Calculated properties

According to HSE06-D3(BJ)//r2SCAN+rVV10, the reaction O-H* + BEt3 → O-BEt2* + C2H6 (first ligand exchange) on (101) surface of α-cristobalite SiO2 with 4.9 Q³ silanols per nm² (computational cell spanning 1.63 nm^2) (remark: not checked against measurements) has an initial-state adsorption energy ΔE_ads (negative if energetically favourable) of -0.55 eV, a reaction energy from separated reactants to separated products of -1.66 eV, a ΔE from infinitely separated reactants to infinitely separated products for the best of the sites tested of -1.70 eV, an E(adsorbed products before desorption) − E(separated reactants) of -1.92 eV and a gaseous product desorption energy of 0.27 eV. At the HSE06-D3(BJ)//r2SCAN+rVV10 with a CCSD(T) cluster correction level, the etch step (*Si)(*SiH)2Si(CH3) + HF(g) → (*Si)(*SiH)SiF(CH3) + *SiH2 (HF breaking the Si-Si chain bond) on H-Si(110) surface with each top Si atom singly terminated (lateral cell size: 1.25 nm²) (remark: not checked against measurements) shows a binding energy of the reactant to the surface (negative if bound) of -0.13 eV and a product energy relative to the separated reactants of 0.27 eV. At the HSE06-D3(BJ)//r2SCAN+rVV10 with a ωB97M-V cluster correction level, the reaction BCl3(g) → BCl2* + Cl* (dissociative adsorption) at the two atoms of one dimer (bare Ge and bare Ge) on otherwise chlorine-terminated Ge(001) 2x1 surface (2.56 nm² simulation cell) (remark: not checked against measurements) shows a binding energy before reaction (negative if bound) of -0.65 eV and a reaction energy from separated reactants to product of -1.26 eV. At the r2SCAN+rVV10 level, the reaction Ti(NMe2)4 → Ti(NMe2)3* + NMe2* (dissociative adsorption) on GaAs(110) surface, no adsorbates or surface termination groups (1.35 nm² simulation cell) (remark: not checked against measurements) shows a binding energy before reaction (negative if bound) of -1.60 eV and a reaction energy from separated reactants to product of -1.36 eV. At the r2SCAN+rVV10 level, the reaction GaCl3(g) → GaCl2* + Cl* (dissociative adsorption; GaCl2 goes to the P atom and Cl to the In atom) at two top atoms that face each other across a trough (bare In and bare P) on clean InP(110) (1.47 nm² cell) (remark: not checked against measurements) shows a binding energy before reaction (negative if bound) of -2.54 eV and a reaction energy at the most stable site found, from separated reactants to product of -0.82 eV. According to RPBE//r2SCAN+rVV10, the etch step CCl4(g) → CCl3 (on 2 Mg) + Cl (on 2 Mg), where the CCl3 is held only through its Cl, with no bond from its C to the surface (CCl4 breaking its C-Cl bond) on bare MgO(100) (1.41 nm² cell) (remark: not checked against measurements) has a binding energy of the reactant to the surface (negative if bound) of 0.26 eV. According to HSE06-D3(BJ)//r2SCAN+rVV10, the etch step CCl4(g) → CCl3 (near the surface, with no covalent bond to it) + Cl (on 2 In), where the CCl3 is held as a cation (CCl4 breaking its C-Cl bond) on bare C-type (bixbyite) In2O3(111) (lateral cell size: 1.78 nm²) (remark: not checked against measurements) has a binding energy of the reactant to the surface (negative if bound) of -0.86 eV and a product energy relative to the separated reactants of -0.18 eV. At the r2SCAN+rVV10 level, the etch step CCl4(g) → CCl3 (on 1 Si) + Cl (on 1 Si), where the CCl3 is held only through its Cl, with no bond from its C to the surface (CCl4 breaking its C-Cl bond) on bare 4H-SiC(11-20) (1.07 nm² cell) (remark: not checked against measurements) shows an initial-state adsorption energy E_ads (negative values indicate binding) of -0.87 eV.